Computed values

| formula | system | theory | remark | net spin on the atom (in its Voronoi cell) [electrons] |
|---|---|---|---|---|
| c-silicon | tellurium substitutional, charge +1, spin 1/2, about Td symmetry, nucleus: Si with 4 Si at 2.36 Å, 5.91 Å from the atom with the most spin, mean of 12 alike | HSE | probably depends on the cell's size; sensitive to the k-mesh | 0.003 |